DFT results

cubic YMgAg₂ [#225], no spin | r2SCAN | calculated energy band gap: 0.0 eV
tetragonal Ca₂ZrGeN₄ [#82] | HSE06 | calculated energy band gap: 3.9 eV
tetragonal BaCaAs [#139] | r2SCAN+rVV10 | calculated energy band gap: 0.0 eV
monoclinic Sr₃Zn₂As₄ [#12] | HSE06 | calculated energy band gap: 0.0 eV
SrCa2N2 [C2/m] | r2SCAN | calculated energy band gap: 1.3 eV
scheelite-type PbMoO₄ | HSE06 | calculated energy band gap: 3.8 eV
orthorhombic CaTiF₆ [#74] | HSE06 | calculated energy band gap: 5.0 eV
monoclinic KAgMnO₃ [#11] | r2SCAN+U | calculated energy band gap: 2.0 eV